Simulation summary

ferroelectric orthorhombic hafnium(IV) oxide, nearest-neighbor Ti(Hf)–O(i) pair, charge +1, spin 1/2, about C1 symmetry, nucleus: Hf with 7 O at 2.03 to 2.25 Å, 4.61 Å from the atom with the most spin / HSE06 (remark: this charge is never the stable one; the electron may be partly the host's own; the isotropic part lacks core polarization) / isotropic hyperfine coupling constant of ¹⁷⁷Hf: 3.31 MHz / axial part (A∥ − A_iso)/2 of the ¹⁷⁷Hf hyperfine tensor: 0.52 MHz
HfZrO4 [Pc], Sc on Hf's site next to interstitial H, polar orthorhombic phase, Hf and Zr in alternate (001) planes, charge -1, spin 1/2, about C1 symmetry, nucleus: Hf with 7 O at 2.04 to 2.28 Å and 1 H at 2.42 Å, 3.36 Å from the atom with the most spin / r2SCAN on HSE06 geometries (remark: hardly checked against measurements for such a metal; this charge is never the stable one; the isotropic part lacks core polarization) / isotropic hyperfine coupling constant of ¹⁷⁷Hf: -14.1 MHz / axial part (A∥ − A_iso)/2 of the ¹⁷⁷Hf hyperfine tensor: 1.08 MHz
zircon-type hafnium(IV) silicate, nearest-neighbor La(Hf)–V(O) pair, charge -2, spin 1/2, about Cs symmetry, nucleus: Hf with 7 O at 2.10 to 2.28 Å, with the most spin / PBEsol on HSE06 geometries (remark: hardly checked against measurements for such a metal; the orbital term is left out, and may be large; the isotropic part lacks core polarization) / isotropic hyperfine coupling constant of ¹⁷⁷Hf: 154 MHz / axial part (A∥ − A_iso)/2 of the ¹⁷⁷Hf hyperfine tensor: 13.8 MHz
hexagonal La2O3 [P-3m1], Hf on La's site next to Hf on La's site, charge -1, spin 1/2, about C1 symmetry, nucleus: Hf with 5 O at 2.05 to 2.16 Å, part of the defect, 7.63 Å from the atom with the most spin / PBEsol on HSE06 geometries (remark: this charge is never the stable one; the cell is far too small for this state; the isotropic part lacks core polarization) / isotropic hyperfine coupling constant of ¹⁷⁷Hf: 6.65 MHz / axial part (A∥ − A_iso)/2 of the ¹⁷⁷Hf hyperfine tensor: 0.07 MHz